[PBEsol] single Co adatom on the Pd(111) surface: d(ad–Pd), shortest, most stable site = 2.34 Å, adatom height at the lowest-energy site, relative to the outermost atom of the clean surface = 1.65 Å, q_Bader at the most stable adsorption site = 0.43 e, absolute Hirshfeld spin moment of the adatom at its most stable site = 2.39 Bohr magnetons, E_hcp − E_fcc = -0.032 eV